Calculated properties

Crystal; Symmetry; Method; Calculated bandgap difference (lowest direct − fundamental, DD-RSH-CAM) [eV]
bixbyite Sc2O3; -; DD-RSH-CAM; 0.00
orthorhombic MgHgSe2; No. 31; DD-RSH-CAM with spin-orbit coupling; 0.00
Y2O2(O2); C2/m; DD-RSH-CAM with spin-orbit coupling; 0.13
rhombohedral Zn3BeS4; No. 160; DD-RSH-CAM with spin-orbit coupling; 0.00
YSnF7; P21; DD-RSH-CAM with spin-orbit coupling; 0.00
Mg2Ti3O8; P31c; DD-RSH-CAM; 0.14
tetragonal Ga3AlP4; No. 121; DD-RSH-CAM with spin-orbit coupling; 0.00
BeGeP2; I-42d; DD-RSH-CAM with spin-orbit coupling; 0.24